Cs3BS3 [R-3c], start: r²SCAN, carriers: holes by G0W0@r²SCAN -> G0W0 hole effective mass along the lightest direction 3.16 m₀, mh* (G0W0, heaviest direction) 23.6 m₀, DOS mass of holes mdh from G0W0 quasiparticle bands 5.61 m₀, assured hole density-of-states effective mass (G0W0) 5.61 m₀, G0W0 Fermi surface complexity factor for holes 1.4, assured Fermi surface complexity factor for holes from G0W0 1.4